Simulation summary

* HfPdSi (Pnma, no. 62): PBE formation energy -0.9 eV atom⁻¹
* LiCuTiBr<sub>6</sub> (P1, no. 1): r2SCAN optical dielectric constant calculated with r2SCAN 6.54